First-principles data

polar orthorhombic (Pca21) HfO2 with La on 12.5% of the cation sites, Ti on 6.25% of the cation sites and compensating vacancies on 3.12% of the O sites, stress-free, one quasi-random Hf26La4Ti2O62 cell by r2SCAN meta-GGA (remark: not checked against measurements; the polar phase is strongly distorted) => a-axis length 5.307 Å, b-axis lattice parameter 5.124 Å, c 5.125 Å
the gas-phase reaction Ru(C2H4)(CO)4 → Ru(C2H4)(CO)3 + CO by CCSD(T)//PBE0-D3(BJ) => bond dissociation energy at 298 K (as an enthalpy) 138.2 kJ mol⁻¹
amorphous InGaZnO4 (cooled at 3 K/ps), Zn atom (with a share of the trapped electrons; neighbours O at 1.95, 1.95 and 2.04 Å; nearest metal Zn at 2.51 Å; 1.44 Å from the defect) at an O vacancy (charge 0; the missing O was bonded to 1 In, 1 Ga and 2 Zn; nearest metals Zn at 1.4 Å, Zn at 1.7 Å, In at 2.3 Å, Ga at 2.7 Å and Ga at 3.1 Å) by r2SCAN meta-GGA (remark: such values missed their lab check; a learned potential made the glass; includes a lasting rearrangement of the glass) => electric quadrupole interaction constant C_Q(⁶⁷Zn) 17.7 MHz, EFG asymmetry parameter η 0.50
Cl-terminated m-HfO2(-111) (9.2 Cl nm⁻²), reaction Hf(SCH3)* + 3 Cl* → Hf vacancy + HfCl3(SCH3)(g) at a top Hf atom (originally bonded to 4 O and 3 Cl), cell area 1.31 nm² by ωB97M-V//r2SCAN+rVV10 (remark: not checked against measurements; includes the strain of a crowded layer; may include a rearrangement of the surface) => etch product desorption energy 2.25 eV
wurtzite AlN with Ga on 12.5% of the cation sites and Y on 12.5% of the cation sites, stress-free, one quasi-random Al36Ga6Y6N48 cell by r2SCAN+rVV10 (remark: the same calculation in HSE06 missed its lab check) => calculated band gap (counting any defect levels) 3.65 eV
a-Al2O3 slab with 7.2 surface OH per nm², reaction Hf(NEtMe)4 → Hf(NEtMe)3* + NEtMe* (Hf(NEtMe)4 = tetrakis(ethylmethylamido)hafnium), supercell area of 2.22 nm² by optB88-vdW//r2SCAN+rVV10 (remark: r2SCAN+rVV10 missed its lab check on barriers; includes a surface proton's move; one patch of a glass that a learned potential made; the slab has a lower form) => Ea from the adsorbed state 0.84 eV
decomposition of surface-bound MoOCl4 to surface-bound MoOCl3 and Cl on Mo(321) with 10.8 coadsorbed H atoms per nm², A = 1.11 nm² by optB88-vdW//rev-vdW-DF2 (remark: the same calculation in rev-vdW-DF2 missed its lab check on clean surfaces' barriers; it may split as it lands) => energy barrier for the surface reaction from the adsorbed initial state 0.01 eV
amorphous 2:1:1 indium-gallium-zinc oxide, O atom (bonded to 3 In and 1 Ga; to 2 In, 1 Ga and 1 Zn without the defect; 2.55 Å from the defect) at an O vacancy holding two H (charge 0; as two H on metals; the missing O was bonded to 3 In and 1 Zn; nearest metals In at 2.0 Å, In at 2.2 Å, In at 2.3 Å, Zn at 3.1 Å and Ga at 3.6 Å) by r2SCAN meta-GGA (remark: not checked against measurements; a learned potential made the glass; with the core hole its sign may differ) => initial-state oxygen 1s core-electron binding energy minus its mean value in the film without defects 0.01 eV, O 1s BE shift (initial state only, same atom, defective minus pristine) -0.37 eV
single chlorine adatom on bare TiN(111) ending in Ti by rev-vdW-DF2 (remark: not checked against measurements; the program warned about an electronic state) => Eb of the adatom relative to the free atom (negative = bound) -5.374 eV
a-In-Zn-O (cation ratio In:Zn = 1:5), Zn atom (bonded to 4 O; 3.39 Å from the defect) at interstitial H (charge +1; as a hydroxyl; nearest metals Zn at 2.5 Å, Zn at 2.5 Å, Zn at 2.6 Å, Zn at 2.7 Å and Zn at 2.8 Å) by HSE06 on r2SCAN geometries (remark: such values missed their lab check; a learned potential made the glass; includes a lasting rearrangement of the glass) => electric quadrupole interaction constant C_Q(⁶⁷Zn) -16.7 MHz
amorphous SiOCN with 11% H (modelled as Si40O40N18C10H14), reaction Si-N + H2O → Si-OH + H-N of one molecule with one Si-N bond, at one 1.75 Å bond picked for a low product, with the attacked Si bonded to 2 O and 2 N, and the leaving N to 3 Si at angles of 125° and 126° to the bond, in the product by r2SCAN+rVV10 (remark: the glass is a bond-switching model) => Bader atomic charge Q of the attacked silicon centre 3.22 e, Bader charge on the leaving N atom -2.02 e, AIM charge on the oxygen atom from the reactant molecule -1.52 e, q_Bader(transferred H) 0.48 e
the aqueous cleavage of the Si-Si bond of SiH2(SiH3)-SiH3 (a cluster model of silicon) by water (helped by ethylenediamine), 3 further explicit waters, etchant at 1 mol/L, associative path by ωB97M-V/C-PCM//B3LYP-D4 (remark: this method missed its lab check; the change with temperature is unreliable) => log10(k_Eyring/s⁻¹) per bond at 80 °C with 1 mol/L etchant 0.5
near-interface oxygen vacancy in a-HfO2/a-In3GaZn2O8, site in the amorphous In3GaZn2O8 film, 5.5 Å off interface 2, bonds to 1 gallium, 1 indium and 1 zinc by TASK (remark: one site in one model; a nearby site is lower; a lower state of another sort isn't counted; not converged with the cell's size; a lower structure may be missing; the same calculation in HSE06 missed its lab check) => defect effective U parameter centered on charge state +1 -0.47 eV
an extra Tl atom in organosilicate glass (SiCOH) with CH2 as a quarter of its bridges, charge +3, Fermi level at mid-gap, mean over cells' lowest sites by r2SCAN+rVV10 on r2SCAN geometries (remark: not checked against measurements; the glass is a bond-switching model) => E_sol (ref. bulk Tl) 6.22 eV, solution energy relative to a free thallium atom 3.87 eV
Ni2Al3 in P-3m1, off-stoichiometric, +0.2 at.% Ni by r2SCAN + transition-state theory with r2SCAN vibrations (remark: this method missed its lab check on diffusion in compounds; leaves out a mechanism that could be faster; a lower path may exist) => Ea(Ni, ⊥ c, 300 °C) for net transport, non-tracer 2.68 eV, log10 of the mass-transport (not tracer) diffusion coefficient of Ni in cm²/s at 100 °C in the basal plane -39.0, log10 of the mass-transport (not tracer) diffusion coefficient of Ni in cm²/s at 300 °C in the basal plane -26.4, log10 of the mass-transport (not tracer) diffusion coefficient of Ni in cm²/s at 400 °C in the basal plane -22.9, D0 of Ni for net transport (not tracer), ⟂ c 0.001 cm²/s, Va of basal-plane D_Ni (net-transport diffusivity, not tracer) 0.34 atomic volumes
Ni adatom on free-standing 1L 1H-MoSe2 with a V_Mo + 3V_Se defect complex of adjacent sites, cut from the upper face, at the top of the penetration barrier by r2SCAN+rVV10 (remark: the top is a crossing of two electronic states) => deformation energy of the sheet 0.60 eV
dissociative electron ionisation of an isolated CFCl2 molecule into CFCl⁺, atomic chlorine and 2 outgoing electrons by ωB97M-V//ωB97X-D3(BJ) (remark: not checked against measurements) => thermodynamic threshold (T = 0 K) 12.60 eV
gas-phase reaction CoI2 + SiH4 → CoHI + SiH3I by ωB97M(2)//PBE0-D3(BJ) (remark: not checked against measurements; the saddle lies below the separated products; spin-orbit coupling is treated only roughly; oxidative addition wasn't searched) => one-step activation enthalpy at 298 K relative to the separated reactants 85.5 kJ mol⁻¹
aqueous Si-N acid hydrolysis of Si(NH2)2F-NH2 (SiN cluster model) with H3O⁺, 3 added explicit waters, c(etchant) = 1 mol/L, along the associative path by PBE0-D3(BJ)/SMD//B3LYP-D4 (remark: this method missed its lab check; the change with temperature is unreliable; ωB97M-V's Si-N barriers are far below those from measured etch rates) => log10(k_Eyring/s⁻¹) per bond at 80 °C with 1 mol/L etchant 6.0, log10(k_Eyring/s⁻¹) per bond at 160 °C with 1 mol/L etchant 7.3
gas-phase dissociative electron attachment e⁻ + HfCl4(PMe3) → HfCl4⁻ + PMe3 by r2SCAN-D4//ωB97X-D3(BJ) (remark: not checked against measurements) => thermodynamic threshold (T = 0 K) -0.08 eV
cubic boron arsenide in F-43m, P atom occupying a B lattice site (P_B), charge q = 0, n_def = 1×10²⁰ cm⁻³ by PBEsol (partly with r2SCAN force constants) + T-matrix and Boltzmann transport (remark: the same calculation in r2SCAN missed its lab check; rough, as its electronic state depends on the k-points; the force constants are rough) => kL (T = 300 K, boundary scattering length 20 nm) 16.9 W m⁻¹ K⁻¹, kL (T = 300 K, boundary scattering length 100 nm) 39.2 W m⁻¹ K⁻¹, kL (T = 300 K, boundary scattering length 1000 nm) 63.0 W m⁻¹ K⁻¹
gas-phase reaction Ga(NCO)3 → Ga(NCO)2 + NCO by ωB97M-V//PBE0-D3(BJ) (remark: not checked against measurements) => bond dissociation energy at 298 K (as an enthalpy) 407.0 kJ mol⁻¹, reaction free energy at 298 K and 1 bar 357 kJ mol⁻¹, reaction free energy at 500 K and 1 bar 321 kJ mol⁻¹, reaction free energy at 700 K and 1 bar 285 kJ mol⁻¹
sinoite (disilicon dinitride oxide), defect pair of an O-on-N antisite defect and interstitial H (O_N–H_i), charge -1, spin 1/2, about C1 symmetry, nucleus: N with 3 Si at 1.69 to 1.82 Å, 1.82 Å from the atom with the most spin by r2SCAN on HSE06 geometries (remark: this charge is never the stable one; in a test radical the isotropic part was over 25% off the all-electron value) => isotropic part of the nitrogen-14 hyperfine tensor 56.0 MHz, ¹⁴N anisotropic hyperfine constant b (A∥ = a + 2b) 4.39 MHz
amorphous In-Ga-Zn oxide (In:Ga:Zn = 2:1:2), O atom (bonded to 1 In and 2 Ga; 2.79 Å from the defect) at interstitial H (charge -1; as a hydroxyl; nearest metals Zn at 2.5 Å, In at 2.6 Å, Ga at 2.6 Å, Zn at 2.6 Å and Zn at 2.7 Å) by HSE06 on r2SCAN geometries (remark: such values missed their lab check; a learned potential made the glass; it may ionize in a larger cell; metals trap two of the electrons, and in HSE06 such forms are almost never as stable as charge +1) => ¹⁷O NMR quadrupolar coupling parameter C_Q 5.67 MHz